{"compound": "2H-MoS2", "space_group": "P6_3/mmc", "system": "titanium–nitrogen defect pair (Ti_{Mo}–N_{S}), 2H polytype, at the measured lattice, charge -1, Cs symmetry, local vibrational mode: the 3rd highest of 5", "method": "r2SCAN", "proportion of the vibrational mode's kinetic energy localised on the nitrogen of the defect": 0.91, "fractional contribution to the mode kinetic energy from a Mo neighbour 1.99 Å away from the N of the defect": 0.03, "fractional contribution to the mode kinetic energy from a Mo neighbour 1.98 Å away from the N of the defect": 0.02, "vibration angle of the defect's N atom with respect to the c-axis [°]": 89}
{"compound": "cubic Y2O3", "system": "hafnium–aluminum defect pair (Hf_{Y}–Al_{Y}), charge +1, C1 symmetry, local vibrational mode: the highest of 2 found about its light atoms, mainly a stretch of O-Al", "method": "r2SCAN", "remark": "the structure may be metastable in r2SCAN", "modal KE fraction (O neighbour, 1.81 Å from defect Al)": 0.47, "proportion of the vibrational mode's kinetic energy localised on the aluminum of the defect": 0.26, "modal KE fraction (O neighbour, 1.82 Å from defect Al)": 0.06, "angle between ⟨110⟩ and the displacement of the defect Al atom [°]": 4}